| crystal | system | method | remark | result |
|---|---|---|---|---|
| gaseous SiHBrI | name: bromoiodosilyl radical | binary-encounter-Bethe (BEB) theory on Hartree-Fock orbitals with an ωB97M-V threshold | not checked against measurements | electron-impact ionization rate coefficient (Maxwellian electrons, kT = 2 eV) 5.9e-16 m³/s; electron-impact ionization rate coefficient (Maxwellian electrons, kT = 3 eV) 4.2e-15 m³/s; electron-impact ionization rate coefficient (Maxwellian electrons, kT = 5 eV) 2.4e-14 m³/s; electron-impact ionization rate coefficient (Maxwellian electrons, kT = 10 eV) 1.1e-13 m³/s |
| CH3 adsorbed on Si-terminated IrSi(011) (axes b < a < c) precovered with 3.2 (Cp) per nm² | 1.57 nm² cell | rev-vdW-DF2 | - | shortest bond from adsorbate C to surface Si 1.90 Å; C-H bond length within the adsorbate 1.10 Å |
| O-vacancy defect in a-In-Ga-Zn-O of metal composition In:Ga:Zn = 5:1:3 (atomic) | structure 4, 168 atoms per cell, E_F = E_C, μ = ½E(O₂) | DD-PBE0 | a learned potential made the glass; not checked against measurements; corrected for the glass's own relaxation | lowest formation energy plus long-range migration barrier (charge +2) 3.99 eV |
| reaction cyclo[CH₂CH₂CH₂CH₂CH₂CH₂]* → cyclo[CH₂CH₂CH₂CH₂CH₂CH]* + H* on Al-terminated Al₃Ti(110) | - | r2SCAN+rVV10//rev-vdW-DF2 | the same calculation in rev-vdW-DF2 missed its lab check | activation barrier from the adsorbed reactant 1.70 eV; energy of the transition state relative to the gas-phase reactant 1.31 eV |
| unpassivated clean GaAs(110) surface | reaction Zn (adatom) + Ga (top layer) → Zn (top layer) + Ga (adatom) (an adatom's exchange into the top layer), 1.35 nm² surface cell | rev-vdW-DF2//r2SCAN+rVV10 | not checked against measurements | activation barrier 1.06 eV; reverse barrier 0.97 eV |
| amorphous InGaZnO4 of low density (4.75 g/cm³) | O atom (neighbours Ga at 1.83 Å (which has 3 O), Zn at 1.99 Å (3 O), In at 2.13 Å (5 O); 2.75 Å from the defect) at an O vacancy holding one H (charge -1; as H on metal; the missing O was bonded to 1 In, 2 Ga and 1 Zn; nearest metals Ga at 1.9 Å, Ga at 2.2 Å, In at 2.3 Å, Ga at 2.9 Å and Zn at 3.0 Å) | HSE06 ΔSCF on r2SCAN geometries | not checked against measurements; a learned potential made the glass; metals trap two of the electrons, and in HSE06 such forms are almost never as stable as charge +1; without the cell's charged background, about 0.2 eV higher per unit of positive charge | core-level O 1s binding-energy shift (relative to its element's mean in the defect-free film) -0.63 eV |
| wurtzite ZnO with 66.7% Mg on the cation sublattice | (0001) epitaxial film, -1% biaxial strain, alloy modeled by one Mg₃₂Zn₁₆O₄₈ SQS | DFT (PBEsol) | the same calculation in r2SCAN+rVV10 missed its lab check | optical permittivity perpendicular to c 3.47; optical permittivity along c 3.56 |
| the reaction Mo(PF2)(PF3)3* → Mo(PF2)(PF3)2* + PF3* on Mo(110) | - | optB88-vdW//rev-vdW-DF2 | the same calculation in rev-vdW-DF2 missed its lab check; no saddle, as the path falls straight to the products | energy of the proposed path's top above the adsorbed reactant 0.23 eV |